Calculated properties

Compound  Space group  measured  Method  Remark  Result
InSe (0001) [P63/mmc] contacted by RuO2 (101)  -  -  r²SCAN+rVV10 with HSE06 band edges  this method failed a lab check: a barrier's change between two metals on one substrate  Schottky barrier to the conduction band 0.286 eV; Schottky barrier to the valence band 0.835 eV
RhSi/BeTe (001)  -  -  r²SCAN  -  areal energy density of the interface 1.54 J/m2
F-43m GaSb(110) on R-3m NaScO2(10-14)  -  -  r²SCAN+rVV10 with HSE06 band edges  -  valence band discontinuity ΔEv (positive if higher in GaSb) 2.76 eV; conduction band discontinuity ΔEc (positive if higher in GaSb) -2.42 eV
hexagonal CdS (11-20) covered by MgCl2 (0001)  -  -  r²SCAN+rVV10 with HSE06 band edges  -  valence band discontinuity ΔEv (positive if higher in MgCl2) -2.36 eV; conduction band discontinuity ΔEc (positive if higher in MgCl2) 2.45 eV
RbH (100) covered by GaSb (110)  -  -  r²SCAN+rVV10  -  work per unit area to separate the interface into two free surfaces 0.161 J/m2; closest atomic contact across the interface 3.32 angstrom; interface dipole potential step ΔV 0.827 eV
Bi2GeO5  Cmc21, No. 36  -  HSE06 with spin-orbit coupling where it matters  -  electron effective mass 0.61 m_0
NbS  P-6m2, No. 187  -  the RPA on formation and cohesion (on r²SCAN's orbitals)  -  energy of formation from the elements within the RPA -1.05 eV per atom; E_coh (RPA) 5.90 eV per atom
Cs2S3 (010) covered by LiF (100)  -  -  r²SCAN+rVV10 with HSE06 band edges  -  valence band discontinuity ΔEv (positive if higher in LiF) -4.91 eV; conduction band discontinuity ΔEc (positive if higher in LiF) 4.52 eV
monolayer MoSSe (S side down) on NbS2  -  -  r²SCAN+rVV10 with HSE06 band edges  this method failed a lab check: a barrier's change between two contacts, against spectra  Schottky barrier to the conduction band 1.51 eV; Schottky barrier to the valence band 0.440 eV
I4/mcm V5Si3(100) on F-43m GaN(110)  -  -  r²SCAN+rVV10  this method failed a lab check: work of separation  work per unit area to separate the interface into two free surfaces 3.05 J/m2
Fm-3m LiCl(100) on I-43d Bi4Si3O12(100)  -  -  r²SCAN+rVV10 with HSE06 band edges  -  valence band discontinuity ΔEv (positive if higher in LiCl) -0.394 eV; conduction band discontinuity ΔEc (positive if higher in LiCl) 2.67 eV
LiF (100) covered by Mg2NF (001)  -  -  r²SCAN+rVV10 with HSE06 band edges  -  valence band discontinuity ΔEv (positive if higher in Mg2NF) 5.15 eV; conduction band discontinuity ΔEc (positive if higher in Mg2NF) -3.03 eV
TiSi  Cmcm, No. 63  TiSi (FeB type, Pnma): density 4.34 g/cm³  r²SCAN  -  crystal density 4.27 g/cm^3; energy relative to the most stable decomposition products -41 meV/atom; cohesive energy per atom 5.46 eV per atom; electronic density of states at the Fermi level N(EF) 0.31 per eV per atom
In0.5Ga0.5As0.0625Sb0.9375–In0.0625Al0.25Ga0.6875Sb heterointerface on In0.125Al0.875Sb(001)  -  -  HSE06+SOC  -  conduction band discontinuity ΔEc (positive if higher in In0.0625Al0.25Ga0.6875Sb) 0.332 eV; valence band discontinuity ΔEv (positive if higher in In0.5Ga0.5As0.0625Sb0.9375) 0.122 eV; theoretical energy gap of In0.5Ga0.5As0.0625Sb0.9375 0.239 eV; theoretical energy gap of In0.0625Al0.25Ga0.6875Sb 0.693 eV
TaS2/1L-SnSe  -  -  r²SCAN+rVV10  -  Wad (unrelaxed) 0.441 J/m2; height of the monolayer above the substrate surface 3.06 angstrom; work function Φ of the contact 6.11 eV; VL shift on addition of the two-dimensional layer -1.20 eV
Zr(0001) on La2O3(0001) (A-type sesquioxide structure)  -  -  r²SCAN+rVV10 with HSE06 band edges  -  Schottky barrier to the conduction band 1.07 eV
I41/amd Sn(100) on Pa-3 SrN2O6(100)  -  -  r²SCAN+rVV10  -  closest atomic contact across the interface 2.98 angstrom; interface dipole potential step ΔV -0.474 eV
Ni (001) in contact with bixbyite-type In2O3 (110)  -  -  r²SCAN+rVV10 with HSE06 band edges  -  Schottky barrier to the conduction band -0.120 eV
SnBa11O12  Cm, No. 8  -  PBEsol  -  formation energy per atom -2.51 eV per atom
β-Al0.25Ga1.75O3–β-AlGaO3 heterointerface on β-Al0.25Ga1.75O3(001)  -  -  a dielectric-dependent hybrid+SOC  -  conduction band discontinuity ΔEc (positive if higher in β-AlGaO3) 0.732 eV; theoretical energy gap of β-Al0.25Ga1.75O3 5.30 eV; theoretical energy gap of β-AlGaO3 6.11 eV
PbHf2O6  P42/mnm  -  r²SCAN  -  crystal density 9.32 g/cm^3; energy relative to the most stable decomposition products 52 meV/atom; cohesive energy per atom 6.42 eV per atom
AlN (10-10) contacted by TiGe2 (111)  -  -  r²SCAN+rVV10 with HSE06 band edges  this method failed a lab check: a barrier's change between two metals on one substrate  Schottky barrier to the conduction band 2.33 eV; Schottky barrier to the valence band 3.32 eV
Pnma BaCl2(101) on Pnma SrCaGe(101), fit 3  -  -  r²SCAN+rVV10  -  work per unit area to separate the interface into two free surfaces 0.834 J/m2; closest atomic contact across the interface 2.81 angstrom; interface dipole potential step ΔV 1.48 eV
InF3 (10-14) covered by CoSn2 (101)  -  -  r²SCAN+rVV10  -  closest atomic contact across the interface 1.95 angstrom; interface dipole potential step ΔV -2.55 eV